Simulation summary

a-Ti₀.₅₂Ba₀.₂₅Zr₀.₁₅Si₀.₀₈O₁.₇₅
functional: r2SCAN with HSE06's shift
remark: a learned potential made the glass
theoretical Tauc band gap: 4.48 eV
refractive index at 633 nm: 2.061